Computed values

At the HSE06 hybrid DFT level, α-sodium metaaluminate (#166) shows a calculated lowest direct bandgap of 6.95 eV.
At the r2SCAN meta-GGA level, RbP3O8 (Pc) shows an average volume per atom of 18 Å³/atom.
According to HSE06 hybrid DFT, rhombohedral Bi15Zr16SbO56 (#166) has a calculated energy gap of 3.3 eV.
At the r2SCAN+U level, orthorhombic ScPO4 (scandium orthophosphate) (#62) shows a magnetization M of 0.0 μB per atom.
According to r2SCAN meta-GGA, monoclinic Y36Ir12CO11 (#10) (non-spin-polarized) has a crystal density of 7.73 g cm⁻³, a cohesive energy per atom of 6.14 eV atom⁻¹ and a DOS(EF) of 0.585 per eV per atom.
At the r2SCAN+rVV10 level, monoclinic ZnMnSi2O6 (#15) shows an average volume per atom of 11 Å³/atom.
According to r2SCAN+rVV10, tetragonal MgZnSi2P4 (#82) has a crystal density of 2.84 g cm⁻³, an energy relative to competing phases of 17 meV/atom and a cohesive energy per atom of 3.86 eV atom⁻¹.
At the r2SCAN+rVV10 level, orthorhombic ZrTi2Ge(131) (#63) shows a work function Φ of 4.3 eV.
According to learned potential, on a structure that it relaxed and DFT didn't, monoclinic Ba2Ag2Te3(10-1) (#12) (slab: large) has an adsorption energy of CO predicted by a machine-learned interatomic potential on its own optimized structure, with no DFT optimization of -0.31 eV.
At the r2SCAN+rVV10 level, triclinic Ca16Mg7CrBi16 (#1) shows a heat of formation of -0.9 eV atom⁻¹.
At the HSE06 hybrid DFT level, orthorhombic Cd2BeO3 (#36) (remark: or more) shows a smallest HSE06-calculated vertical energy difference between the electron band and the next band near the CB edge of 3 eV.
According to r2SCAN+rVV10, orthorhombic antimony triselenide(301) (#62) has a surface energy γ of 0.3 J m⁻².